Al₁₂Ga₃₆N₄₈:Ge at a strain of +1.35%
functional: HSE (32% exact exchange)
formation energy relative to the unstrained binary compounds: 4 meV per cation